Re<sub>4</sub>TcC<sub>3</sub> (P-6m2), ion: C, by: vacancy, directions: 1 | a learned potential (on structures that it relaxed and DFT didn't) | ML-potential V_C hopping barrier E<sub>mig</sub> for the easiest percolating pathway 2.19 eV